Simulation summary

According to r2SCAN, an O atom (bonded to 3 In; 3.23 Å from the defect) at an O vacancy holding one H (charge +1; as H on metal; the missing O was bonded to 1 In, 1 Ga and 1 Zn; nearest metals Ga at 2.0 Å, Zn at 2.0 Å, In at 2.5 Å, Zn at 3.2 Å and In at 3.4 Å) in amorphous form of InGaZnO4 (remark: such values missed their lab check; a learned potential made the glass) has a quadrupole coupling C_Q of ¹⁷O of 5.08 MHz and a field-gradient asymmetry η of 0.44.